{"compound": "cubic Y2O3", "space_group": "Ia-3", "system": "Ca on Y's site next to N on O's site, charge -1, spin 1/2, on the Y site with 6 O at a mean 2.28 Å, about C1 symmetry, nucleus: O with 3 Y at 2.21 to 2.27 Å and 1 Ca at 2.38 Å, 3.05 Å from the atom with the most spin", "method": "r2SCAN on HSE06 geometries", "remark": "in a test radical the isotropic part was over 25% off the all-electron value", "¹⁷O A_iso [MHz]": -4.89, "A_dip(¹⁷O) (A∥ = A_iso + 2A_dip) [MHz]": -3.23}
{"compound": "one F atom replacing one O atom in amorphous In-Ga-Zn oxide (In:Ga:Zn atomic ratio 1:2:1)", "system": "site-averaged value", "method": "HSE06", "remark": "a learned potential made the glass; not checked against measurements; a lower hop is often missed; one hop doesn't show how mobile it is", "minimum single-hop activation energy for F migration, q = +1 [eV]": 1.80}
{"compound": "beta-gallium oxide", "space_group": "C2/m", "system": "germanium–nitrogen defect pair (GeGa–NO), charge +1, spin 1/2, on the Ga site with 4 O at a mean 1.84 Å and the O site with 3 Ga at a mean 1.87 Å, about C1 symmetry, nucleus: O with 3 Ga at 1.85 to 1.95 Å, 2.66 Å from the atom with the most spin", "method": "r2SCAN on HSE06 geometries", "remark": "in a test radical the isotropic part was over 25% off the all-electron value", "¹⁷O A_iso [MHz]": -25.4, "A_dip(¹⁷O) (A∥ = A_iso + 2A_dip) [MHz]": -13.1}
{"compound": "β-Si3N4(0001) functionalized with NH2 at 6.0/nm² and NH at 6.0/nm²", "system": "band of the wag of NH2 bonded to Hf and Si (one mode per cell) at the reacting site before the step N-Hf(NH2)(NEtMe)2* + NH3 → N-Hf(NH2)2(NEtMe)* + HNEtMe (earlier: Hf(NEtMe)4 binds at N-H and loses NEtMe as HNEtMe, then NH3 replaces the grafted group's NEtMe with NH2, releasing HNEtMe), 1.5 nm² supercell", "method": "PBEsol", "remark": "not checked against measurements", "infrared intensity I_⊥ (per cell, field perpendicular to the surface plane) [km/mol]": 33}
{"compound": "bare 2×2-reconstructed Si(111) containing adatoms and rest atoms, following bromine adsorption to 10.4 × 10¹⁴ cm⁻²", "system": "removal of one surface atom as SiBr4(g), surface unit cell of 1.53 nm²", "method": "HSE06//r2SCAN+rVV10", "remark": "not checked against measurements; a rebuilt layer, which a real surface needn't reach; an upper bound", "lowest-energy removal cost among the sites examined, any ligands taken off the surface [eV]": -0.46}
{"compound": "tetragonal (P42/nmc) ZrO2 with La on 6.25% of the cation sites and compensating vacancies on 1.56% of the O sites", "system": "clamped to the polar phase's (001) plane at -3% biaxial strain, in its own lowest orientation, one quasi-random Zr30La2O63 cell", "method": "r²SCAN", "remark": "the same calculation in r2SCAN+rVV10 missed its lab check", "total energy relative to the ferroelectric orthorhombic (Pca2_1) film [meV per formula unit]": -22.0}
{"compound": "HfF4(100) with a single HfF4 unit added", "system": "reaction Hf* + CO(g) → Hf(CO)* at the added Hf atom (originally bonded to 6 F), surface unit cell of 1.52 nm²", "method": "ωB97M-V//r2SCAN+rVV10", "remark": "not checked against measurements", "reaction energy for uptake of the ligand [eV]": -0.46}
{"compound": "Si in place of Hf at the 180° domain wall on (010) in polar orthorhombic (Pca21) HfO2", "system": "with the tetragonal pattern kept and the polar layers in register, at +1% biaxial strain across the polar axis, charge 0, defect at (0, 0, 0) of the non-polar parent's cell, one defect per 53 Å² of wall, wall moving with oxygen staying in its cation tetrahedron", "method": "HSE06 on r2SCAN+rVV10 geometries", "remark": "not checked against measurements", "domain-wall motion barrier without the defect, for the same wall area [eV]": 0.318}
{"compound": "bare tetragonal SrTiO3(001), SrO-ended", "system": "ordered monolayer of the thiol C8H18S (R-SH → RS* + H*, R = octyl, H* on a surface anion), coverage 3.3 molecules nm⁻², 1 per surface cell", "method": "rev-vdW-DF2", "tail gauche bond count [per cell]": 0, "average number of bonds to the surface [per molecule]": 2, "mean bond length between adsorbate S and surface Sr [angstrom]": 3.01}
{"compound": "polar orthorhombic HfO2 (space group 29) with a cation-site Ce fraction of 6.25%", "system": "film constrained in plane to the (001) net of the polar phase, biaxially strained by +3%, own lowest-energy orientation, alloy modeled by one Hf30Ce2O64 SQS", "method": "r2SCAN+rVV10", "effective coordination number of Ce": 6.6, "mean Ce bond length [angstrom]": 2.279, "effective coordination number of Hf": 6.5, "mean Hf bond length [angstrom]": 2.141, "effective coordination number of O": 3.3, "mean O bond length [angstrom]": 2.147}
{"compound": "a-InGaZnO (In:Ga:Zn = 1:1:4)", "system": "In atom (neighbours O at 2.06, 2.08 and 2.08 Å; nearest metal Zn at 3.07 Å; 1.89 Å from the defect) with the most spin in its sphere at an O vacancy with one H 3.6 Å away (charge 0; as H on metal; the missing O was bonded to 2 In and 2 Zn; the metals nearest to the vacant site are In at 1.9 Å, In at 2.2 Å, Zn at 2.3 Å, Zn at 2.5 Å and In at 3.5 Å)", "method": "HSE06 on r2SCAN geometries", "remark": "not checked against measurements; a learned potential made the glass; it may ionize in a larger cell; this method's Ga and In couplings were 30 to 70% too small in two measured radicals; the isotropic part lacks core polarization; this form is never the stable one in HSE06", "isotropic hyperfine interaction with the indium-115 nucleus [MHz]": 2503, "¹¹⁵In A-tensor principal value (smallest by absolute value) [MHz]": 2415, "second-strongest principal hyperfine coupling to the indium-115 nucleus [MHz]": 2421, "largest-magnitude principal value of the ¹¹⁵In hyperfine tensor [MHz]": 2672}
{"compound": "isolated Fe adatom at the A step of stepped Re(0001) (square microfacet)", "method": "PBEsol", "remark": "the same calculation in r2SCAN+rVV10 missed its lab check on barriers", "activation energy for adatom hopping on the upper terrace [eV]": 0.335, "diffusion barrier for hopping along the lower step edge [eV]": 0.843, "step-down diffusion barrier via atomic exchange, relative to the upper-edge site [eV]": 0.695, "Ehrlich–Schwoebel barrier for exchange (step-descent saddle energy minus terrace saddle energy) [eV]": 0.469}
{"compound": "loss of the hmds ligand from gas-phase AsCl2(hmds) to give AsCl2", "system": "hmds: bis(trimethylsilyl)amido", "method": "r2SCAN-D4//ωB97X-D3(BJ)", "remark": "not checked against measurements", "bond dissociation energy at 0 K [eV]": 2.94}
{"compound": "O vacancy with 2 added H atoms near the monoclinic HfO2(001)/amorphous SiO2 interface", "system": "a-SiO2 side of interface 1, d = 2.0 Å", "method": "HSE06", "remark": "one site in one model; the passivant doesn't stay bonded at the defect; not checked against measurements", "binding energy (positive if bound) relative to 2 separate atoms of interstitial H 3.2 Å into the amorphous SiO2 (Fermi level at the VBM of monoclinic HfO2) [eV]": -2.34}
{"compound": "gas-phase dissociative ionization e⁻ + VHEt3 → VEt3 + H⁺ + 2 e⁻", "method": "CCSD(T)//ωB97X-D3(BJ)", "remark": "not checked against measurements; some of this molecule's thresholds have a large triples correction", "thermochemical threshold at 0 K [eV]": 15.87}
{"compound": "monoclinic hafnium oxide", "space_group": "P2_1/c", "system": "nitrogen–tin defect pair (NO–SnHf), charge +2, at a 3-fold site of O, C1 symmetry, local vibrational mode: the only one, mainly a stretch of O-N", "method": "r²SCAN", "remark": "its lab check passed, but had no case like this", "harmonic frequency [cm-1]": 973, "harmonic vibrational frequency with the defect's ¹⁴N replaced by ¹⁵N [cm-1]": 955, "harmonic frequency ω with an O atom 1.40 Å away from the defect's N labeled as ¹⁸O instead of ¹⁶O [cm-1]": 949}
{"compound": "lone zirconium adatom on monolayer WS2", "method": "r2SCAN+rVV10", "nearest-neighbour distance to S at the saddle point for the most facile hop [angstrom]": 2.60, "elevation above the unadsorbed surface's outermost atom at the activated state of the easiest hop [angstrom]": 2.08, "Bader charge at the saddle point of the lowest-barrier hop [e]": 0.74, "abs(m_s) of the adatom from Hirshfeld partitioning, saddle point of the lowest-barrier hop [Bohr magnetons]": 2.78}
{"compound": "equiatomic iron-cobalt", "space_group": "Pm-3m", "system": "pure shear stress on the (110) plane in the [1-11] direction", "method": "PBEsol", "energy increase ΔE relative to the unsheared crystal at 17.5% shear strain [meV per atom]": 60.1, "energy increase ΔE relative to the unsheared crystal at 19.2% shear strain [meV per atom]": 68.7, "energy increase ΔE relative to the unsheared crystal at 21% shear strain [meV per atom]": 76.4}
{"compound": "reaction Ni(CH2CHCH2)(Cp)* → Ni(CH2CHCH)(Cp)* + H* on Ni-terminated δ-Ni2Si(100) (axes b < a < c) precovered with 4.8 I per nm²", "system": "1.05 nm² surface supercell", "method": "harmonic transition-state theory on r2SCAN+rVV10//rev-vdW-DF2", "remark": "the same calculation in rev-vdW-DF2 missed its lab check on clean surfaces' barriers; the barrier may be too high, as the path starts above the reactants' lowest state; the layer rearranges into a higher form than its reference, and a lower one may exist; may be too fast, as any rise to the separated fragments isn't counted", "log₁₀ of the forward rate constant k_f (s⁻¹) at 200 °C": 0.5, "log₁₀ of the forward rate constant k_f (s⁻¹) at 300 °C": 2.6, "log₁₀ of the forward rate constant k_f (s⁻¹) at 400 °C": 4.0, "base-10 logarithm of the reaction probability per incident gas molecule at 300 °C, if not blocked by the layer": -6.9}
{"compound": "fcc Ir Σ11 (113)[1-10] symmetric tilt grain boundary containing Pt solute", "system": "solute coverage of one atom per 0.86 nm²", "method": "r²SCAN", "remark": "only its sign was checked against measurements", "Rice-Wang change in work of separation per solute atom, solute at its most stable site on either fracture surface (negative if embrittling) [eV]": -0.59, "change in ideal work of separation per area, solute in its most stable free-surface site on either side [J m-2]": -0.11}
{"compound": "zincblende gallium arsenide", "space_group": "F-43m", "system": "gallium–hydrogen defect pair (Ga_As–H_i), charge -1, atom: Ga with 1 H at 1.67 Å and 4 Ga at 2.35 to 3.00 Å, part of the defect", "method": "HSE06 ΔSCF on r2SCAN geometries", "remark": "such values missed their lab check, which had only other elements; one k-point can split like atoms by about 0.3 eV", "Ga 2p core-electron binding energy shift (ΔCEBE) relative to the pristine lattice [eV]": -1.46}
{"compound": "adsorbate-free α-Al2O3(0001)", "system": "band of the symmetric Si-C stretch of CH3 bonded to Si (one mode per cell) at the reacting site after the step SiMe2(NMe2)2 → SiMe2(NMe2)* + NMe2*, 1.4 nm² supercell", "method": "PBEsol", "remark": "not checked against measurements; other bonds also changed, which the equation doesn't show; the product may have lower forms", "infrared intensity I_⊥ (per cell, field perpendicular to the surface plane) [km/mol]": 12}
{"compound": "ruthenium", "space_group": "P6_3/mmc", "system": "substitutional-interstitial Mg-O pair (Mg on the Ru site), supercell size: 96 sites", "method": "RPBE on rescaled r2SCAN geometries", "remark": "not checked against measurements; only an order of magnitude, with no vibrational entropy", "base-10 logarithm of the mass-action constant for pair formation at 100 °C (dilute solution, concentrations per host atom)": 13.7, "base-10 logarithm of the mass-action constant for pair formation at 400 °C (dilute solution, concentrations per host atom)": 7.6}
{"compound": "hydroxylated α-cristobalite SiO2(101) (single silanols, 4.9 OH/nm²)", "system": "gain peak (mostly the rock of CH3 bonded to C) in the infrared difference spectrum (after less before, reacting groups only, field normal to the surface, 20 cm-1 line width) of the step O-H* + SiMe3(OEt) → O-SiMe2(OEt)* + CH4, 1.6 nm² supercell", "method": "r2SCAN+rVV10", "remark": "such values missed their lab check in r2SCAN+rVV10; the product may have lower forms", "harmonic vibrational frequency [cm-1]": 1123}
{"compound": "single H trapped at an O vacancy in amorphous In–Ta–O with an In:Ta cation ratio of 5:1", "system": "q = -1, H–In = 1.90 and 2.02 Å, nearest O at 2.55 Å from H", "method": "r²SCAN", "remark": "a learned potential made the glass; this method's wavenumbers just missed their lab check", "highest harmonic wavenumber of H [cm-1]": 1359, "Bader charge on H [e]": -0.49}
{"compound": "MoOCl4* dissociation into MoCl4* and O* on Si-terminated Mo3Si(110) with 7.4 preadsorbed Cl atoms per nm²", "system": "1.35 nm² surface supercell", "method": "RPBE//rev-vdW-DF2", "remark": "the layer rearranges into a higher form than its reference, and a lower one may exist; the reactant is unbound in this method, so this means little", "forward activation barrier from the adsorbed reactant [eV]": 2.75}
{"compound": "reaction Rh(MeCp)(chd)* + O* → Rh(cyclo[CH2CHCHCHCHCH])(MeCp)* + OH* on Rh(100)", "system": "chd: 1,3-cyclohexadiene", "method": "RPBE//rev-vdW-DF2", "remark": "this method puts whole depositions too far uphill; an adsorbed state has a lower form, perhaps behind a barrier; a bond is so stretched that an adsorbate may be little more than its pieces", "Δ_rE for separately adsorbed species [eV]": -1.93}
{"compound": "surface decomposition of MoBr3* to MoBr2* + Br* on the Si termination of Mo5Si3(110)", "method": "rev-vdW-DF2", "remark": "this method missed its lab check", "forward activation barrier from the adsorbed reactant [eV]": 0.46}
{"compound": "a-InGaZnO (In:Ga:Zn = 1:1:2)", "system": "Ga atom (bonded to 4 O and 1 H; to 4 O without the defect; 1.73 Å from the defect) at interstitial H (charge -1; as H on metal; nearest metals Zn at 1.6 Å, Ga at 1.7 Å, Ga at 3.5 Å, In at 3.5 Å and In at 3.6 Å)", "method": "LAK on r2SCAN geometries", "remark": "such values missed their lab check; a learned potential made the glass; usually not the lowest form at this charge", "⁷¹Ga quadrupolar coupling constant C_Q [MHz]": 9.8}
{"compound": "a-InGaZnO (In:Ga:Zn = 2:1:2)", "system": "O atom (bonded to 1 In and 2 Zn; to 1 In and 3 Zn without the defect; 1.89 Å from the defect) at an O vacancy (charge +2; the missing O was bonded to 3 In and 1 Zn; nearest metals Zn at 2.0 Å, In at 2.2 Å, In at 2.6 Å, Zn at 2.8 Å and In at 3.2 Å)", "method": "r²SCAN", "remark": "such values missed their lab check; a learned potential made the glass", "¹⁷O quadrupole coupling constant (C_Q) [MHz]": 4.98, "EFG tensor asymmetry": 0.58}
{"compound": "protonolysis reaction SnCl4(g) + PH3(g) → Sn(PH2)Cl3(g) + HCl(g)", "method": "ωB97M-V//ωB97X-D3(BJ)", "remark": "this method missed its lab check on activation energies", "activation enthalpy at 298 K relative to the separated reactants on the singlet surface [kJ/mol]": 121.3}
{"compound": "tantalum nitride", "space_group": "P-6m2", "system": "freestanding (0001) thin film (t = 1.3 nm), 9-atomic-layer slab, Ta termination on both surfaces, ordered N overlayer adsorbed on the upper one at a coverage of 6.7 atoms/nm², 300 K, current ∥ [1-100]", "method": "PBEsol on rescaled r2SCAN geometries", "remark": "not checked against measurements; a slightly lower magnetic state may exist", "ballistic conductance normalised to width [G₀/nm]": 7.32, "Sharvin conductance per unit area [×10¹⁵ S/m²]": 0.439, "ballistic conductance per unit area normalised by its bulk value": 9.46, "conductivity ratio σ/σ_bulk assuming equal, constant relaxation times": 8.27}